First-principles data

Task: estimate the mBJ result for YSH [P-6m2] (-1.6% biaxial strain in the (11-20) plane).
Answer: theoretical E_gap 2.57 eV

Q: What does HSEsol give for La3Au3Bi2SbH3 [R3]?
A: The theoretical E_gap is 0.47 eV.

Q: What does HSE06 give for 2-MnP4 [P-1]?
A: The theoretical E_gap is 1.59 eV.
When MnP4 (monoclinic 8-layer (8L), C2/c) is measured, the band gap is 0.28 eV (single crystal, thermal gap, twice the resistivity activation energy, resistivity vs temperature).

Task: estimate the HSE06 result for CdZnSn2O6 [R3].
Answer: theoretical E_gap 3.08 eV